[r2SCAN meta-GGA] Al₂BiO₈Sb (Immm): lowest zone-center optical phonon frequency (negative if imaginary) = 77.12 1/cm
[HSE06 hybrid DFT] TaTiNb4Si4 (P4/m), +1% biaxial strain in the (001) plane, other dimensions held (remark: without LO-TO splitting): highest optical phonon frequency at Γ = 475 1/cm